{"formula": "a-In–Ga–Zn–O with cation ratio In:Ga:Zn = 4:2:3", "case": "O atom (bonded to 4 In at 2.14 to 2.28 Å), pristine structure from quench run 4", "xc": "DFT-r2SCAN", "remark": "such values missed their lab check; a learned potential made the glass", "¹⁷O quadrupole coupling C_Q (eQV_zz/h) [MHz]": 2.18, "η (EFG)": 0.54}
{"formula": "a-In–Ga–Zn–O with cation ratio In:Ga:Zn = 2:2:1", "case": "O atom (bonded to 2 In, 1 Ga and 1 Zn at 1.85 to 2.28 Å), pristine structure from quench run 3", "xc": "HSE06 on r2SCAN geometries", "remark": "such values missed their lab check; a learned potential made the glass", "¹⁷O quadrupole coupling C_Q (eQV_zz/h) [MHz]": 3.01}
{"formula": "InGaZnO₄ quenched into the amorphous state at 3 K ps⁻¹", "case": "O atom (bonded to 2 In and 2 Zn; 3.82 Å from the defect) at an O vacancy (charge +2; the missing O was bonded to 3 In; nearest metals In at 1.9 Å, In at 2.3 Å, In at 2.3 Å, Ga at 3.0 Å and Ga at 3.5 Å)", "xc": "HSE06 on r2SCAN geometries", "remark": "such values missed their lab check; a learned potential made the glass", "¹⁷O quadrupole coupling C_Q (eQV_zz/h) [MHz]": -1.18}
{"formula": "a-In–Ga–Zn–O with cation ratio In:Ga:Zn = 5:1:3", "case": "O atom (bonded to 3 In and 1 Zn at 1.95 to 2.29 Å), pristine structure from quench run 4", "xc": "HSE06 on r2SCAN geometries", "remark": "such values missed their lab check; a learned potential made the glass", "¹⁷O quadrupole coupling C_Q (eQV_zz/h) [MHz]": 1.41}
{"formula": "a-In–Ga–Zn–O with cation ratio In:Ga:Zn = 2:1:1", "case": "O atom (bonded to 3 In and 1 Zn; 2.66 Å from the defect) at an O vacancy (charge +2; the missing O was bonded to 2 In and 1 Zn; nearest metals In at 2.2 Å, Zn at 2.4 Å, In at 2.4 Å, In at 3.1 Å and Zn at 3.2 Å)", "xc": "DFT-r2SCAN", "remark": "such values missed their lab check; a learned potential made the glass", "¹⁷O quadrupole coupling C_Q (eQV_zz/h) [MHz]": -3.01, "η (EFG)": 0.50}
{"formula": "a-In₂O₃", "case": "O atom (bonded to 3 In at 2.08 to 2.19 Å), pristine structure from quench run 2", "xc": "LAK on r2SCAN geometries", "remark": "such values missed their lab check; a learned potential made the glass", "¹⁷O quadrupole coupling C_Q (eQV_zz/h) [MHz]": 5.38}
{"formula": "amorphous In-Ga-Zn oxide (In:Ga:Zn = 3:1:1)", "case": "O atom (bonded to 2 In and 2 Zn; 3.28 Å from the defect) at an O vacancy (charge 0; the missing O was bonded to 3 In and 1 Ga; nearest metals In at 1.7 Å, Ga at 1.7 Å, In at 2.6 Å, In at 2.8 Å and In at 3.5 Å)", "xc": "HSE06 on r2SCAN geometries", "remark": "such values missed their lab check; a learned potential made the glass", "¹⁷O quadrupole coupling C_Q (eQV_zz/h) [MHz]": 2.64}
{"formula": "a-In–Ga–Zn–O with cation ratio In:Ga:Zn = 5:1:6", "case": "O atom (bonded to 1 In, 1 Ga and 1 Zn; 3.28 Å from the defect) at an O vacancy (charge 0; the missing O was bonded to 2 In and 2 Zn; nearest metals In at 1.6 Å, Zn at 1.8 Å, Zn at 2.1 Å, In at 2.3 Å and Ga at 3.7 Å)", "xc": "LAK on r2SCAN geometries", "remark": "such values missed their lab check; a learned potential made the glass", "¹⁷O quadrupole coupling C_Q (eQV_zz/h) [MHz]": 5.85}
{"formula": "a-In–Ga–Zn–O with cation ratio In:Ga:Zn = 3:1:2", "case": "O atom (bonded to 3 In; 3.55 Å from the defect) at an O vacancy (charge 0; the missing O was bonded to 2 In and 1 Ga; nearest metals In at 1.7 Å, In at 2.3 Å, Ga at 2.4 Å, Ga at 3.1 Å and Zn at 3.5 Å)", "xc": "HSE06 on r2SCAN geometries", "remark": "such values missed their lab check; a learned potential made the glass; it may ionize in a larger cell", "¹⁷O quadrupole coupling C_Q (eQV_zz/h) [MHz]": 6.31}
{"formula": "amorphous In-Zn-O with In:Zn = 1:3", "case": "O atom (neighbours Zn at 1.93 Å (which has 4 O), Zn at 2.00 Å (4 O), Zn at 2.07 Å (3 O), In at 2.10 Å (5 O); 2.45 Å from the defect) at an O vacancy holding one H (charge +1; as H on metal; the missing O was bonded to 3 In and 1 Zn; nearest metals Zn at 2.0 Å, In at 2.1 Å, In at 2.2 Å, In at 2.7 Å and Zn at 2.8 Å)", "xc": "DFT-r2SCAN", "remark": "such values missed their lab check; a learned potential made the glass", "¹⁷O quadrupole coupling C_Q (eQV_zz/h) [MHz]": 1.61, "η (EFG)": 0.57}
{"formula": "a-In–Ga–Zn–O with cation ratio In:Ga:Zn = 3:2:1", "case": "O atom (bonded to 2 In and 1 Ga; 2.84 Å from the defect) at interstitial H (charge -1; as H on metal; nearest metals Ga at 1.6 Å, In at 2.5 Å, In at 2.7 Å, Ga at 3.2 Å and Ga at 3.3 Å)", "xc": "LAK on r2SCAN geometries", "remark": "such values missed their lab check; a learned potential made the glass; usually not the lowest form at this charge; includes a lasting rearrangement of the glass", "¹⁷O quadrupole coupling C_Q (eQV_zz/h) [MHz]": 3.26}
{"formula": "amorphous In-Ga-Zn oxide (In:Ga:Zn = 1:2:1)", "case": "O atom (of a hydroxyl; neighbours Ga at 1.86 Å (which has 5 O), In at 2.14 Å (6 O), In at 2.61 Å (4 O); H at 1.006 Å; 1.01 Å from the defect) at interstitial H (charge -1; as a hydroxyl; nearest metals Ga at 2.3 Å, In at 2.4 Å, Ga at 2.6 Å, Zn at 2.6 Å and In at 2.6 Å)", "xc": "HSE06 on r2SCAN geometries", "remark": "such values missed their lab check; a learned potential made the glass; metals trap two of the electrons, and in HSE06 such forms are almost never as stable as charge +1; includes a lasting rearrangement of the glass", "¹⁷O quadrupole coupling C_Q (eQV_zz/h) [MHz]": 4.57, "η (EFG)": 0.61}
{"formula": "amorphous In-Zn oxide (In:Zn = 1:1)", "case": "O atom (bonded to 3 In and 1 Zn; 3.13 Å from the defect) (the lower in coupling of 2 such) at an O vacancy (charge 0; the missing O was bonded to 2 In and 3 Zn; nearest metals Zn at 1.7 Å, In at 2.0 Å, Zn at 2.2 Å, Zn at 2.6 Å and In at 2.6 Å)", "xc": "LAK on r2SCAN geometries", "remark": "such values missed their lab check; a learned potential made the glass", "¹⁷O quadrupole coupling C_Q (eQV_zz/h) [MHz]": -1.81}
{"formula": "a-Ga₂O₃", "case": "O atom (bonded to 3 Ga; 2.42 Å from the defect) (the lower in coupling of 2 such) at an O vacancy holding one H (charge -1; as H on metal; the missing O was bonded to 3 Ga; nearest metals Ga at 1.3 Å, Ga at 1.8 Å, Ga at 2.5 Å, Ga at 3.0 Å and Ga at 3.1 Å)", "xc": "LAK on r2SCAN geometries", "remark": "such values missed their lab check; a learned potential made the glass; metals trap two of the electrons, and in HSE06 such forms are almost never as stable as charge +1", "¹⁷O quadrupole coupling C_Q (eQV_zz/h) [MHz]": 3.70}
{"formula": "a-In–Ga–Zn–O with cation ratio In:Ga:Zn = 1:1:4", "case": "O atom (bonded to 2 In, 1 Ga and 1 Zn at 1.82 to 2.57 Å), pristine structure from quench run 4", "xc": "HSE06 on r2SCAN geometries", "remark": "such values missed their lab check; a learned potential made the glass", "¹⁷O quadrupole coupling C_Q (eQV_zz/h) [MHz]": 3.76}
{"formula": "amorphous In-Ga-O with In:Ga = 1:2", "case": "O atom (bonded to 1 In and 3 Ga; to 3 Ga without the defect; 2.43 Å from the defect) at an O vacancy holding one H (charge -1; as H on metal; the missing O was bonded to 4 Ga; nearest metals Ga at 1.7 Å, Ga at 2.0 Å, Ga at 2.2 Å, Ga at 2.2 Å and Ga at 3.3 Å)", "xc": "LAK on r2SCAN geometries", "remark": "such values missed their lab check; a learned potential made the glass; it may ionize in a larger cell; metals trap two of the electrons, and in HSE06 such forms are almost never as stable as charge +1", "¹⁷O quadrupole coupling C_Q (eQV_zz/h) [MHz]": 4.16}
{"formula": "amorphous Ga-Zn oxide (Ga:Zn = 1:2)", "case": "O atom (bonded to 1 Ga and 2 Zn; 2.85 Å from the defect) at an O vacancy (charge +2; the missing O was bonded to 4 Zn; nearest metals Zn at 2.2 Å, Zn at 2.6 Å, Zn at 3.0 Å, Ga at 3.1 Å and Zn at 3.2 Å)", "xc": "HSE06 on r2SCAN geometries", "remark": "such values missed their lab check; a learned potential made the glass", "¹⁷O quadrupole coupling C_Q (eQV_zz/h) [MHz]": 5.35}
{"formula": "amorphous In-Ga-Zn oxide (In:Ga:Zn = 1:1:2)", "case": "O atom (bonded to 2 Ga and 1 Zn; 2.99 Å from the defect) at an O vacancy (charge 0; the missing O was bonded to 1 In and 2 Ga; nearest metals Ga at 1.5 Å, Ga at 1.6 Å, In at 2.3 Å, Zn at 3.1 Å and Ga at 3.4 Å)", "xc": "LAK on r2SCAN geometries", "remark": "such values missed their lab check; a learned potential made the glass", "¹⁷O quadrupole coupling C_Q (eQV_zz/h) [MHz]": -4.30}
{"formula": "a-In–Ga–Zn–O with cation ratio In:Ga:Zn = 4:1:1", "case": "O atom (bonded to 3 In; to 3 In and 1 Zn without the defect; 1.48 Å from the defect) at interstitial H (charge +1; as a hydroxyl; nearest metals Zn at 2.3 Å, In at 2.6 Å, Ga at 2.7 Å, In at 2.7 Å and In at 2.9 Å)", "xc": "LAK on r2SCAN geometries", "remark": "such values missed their lab check; a learned potential made the glass; includes a lasting rearrangement of the glass; the sign means little, as η is near 1", "¹⁷O quadrupole coupling C_Q (eQV_zz/h) [MHz]": 3.57}
{"formula": "amorphous In-Ga-O with In:Ga = 1:1", "case": "O atom (bonded to 2 In and 1 Ga; 3.77 Å from the defect) at an O vacancy (charge +2; the missing O was bonded to 2 In and 1 Ga; nearest metals In at 2.1 Å, In at 2.4 Å, Ga at 2.6 Å, Ga at 3.6 Å and In at 3.7 Å)", "xc": "HSE06 on r2SCAN geometries", "remark": "such values missed their lab check; a learned potential made the glass; includes a lasting rearrangement of the glass", "¹⁷O quadrupole coupling C_Q (eQV_zz/h) [MHz]": 5.89}
{"formula": "amorphous In-Zn oxide (In:Zn = 5:1)", "case": "O atom (bonded to 3 In and 1 Zn at 2.07 to 2.19 Å), defect-free, quenched sample 2", "xc": "DFT-r2SCAN", "remark": "such values missed their lab check; a learned potential made the glass", "¹⁷O quadrupole coupling C_Q (eQV_zz/h) [MHz]": -3.63, "η (EFG)": 0.66}
{"formula": "a-In–Ga–Zn–O with cation ratio In:Ga:Zn = 2:1:2", "case": "O atom (bonded to 1 In and 2 Zn at 1.85 to 2.11 Å), pristine structure from quench run 4", "xc": "r2SCAN with semicore states", "remark": "such values missed their lab check; a learned potential made the glass", "¹⁷O quadrupole coupling C_Q (eQV_zz/h) [MHz]": 5.26}
{"formula": "amorphous Ga-Zn-O with Ga:Zn = 2:1", "case": "O atom (bonded to 1 Ga and 2 Zn; 3.50 Å from the defect) at interstitial H (charge +1; as a hydroxyl; nearest metals Zn at 2.3 Å, Ga at 2.4 Å, Zn at 2.6 Å, Zn at 2.8 Å and Ga at 3.1 Å)", "xc": "LAK on r2SCAN geometries", "remark": "such values missed their lab check; a learned potential made the glass; the sign means little, as η is near 1", "¹⁷O quadrupole coupling C_Q (eQV_zz/h) [MHz]": -3.38}
{"formula": "amorphous In-Ga-O with In:Ga = 3:1", "case": "O atom (bonded to 2 In and 1 Ga at 1.82 to 2.15 Å), pristine structure from quench run 3", "xc": "r2SCAN with semicore states", "remark": "such values missed their lab check; a learned potential made the glass", "¹⁷O quadrupole coupling C_Q (eQV_zz/h) [MHz]": 5.44}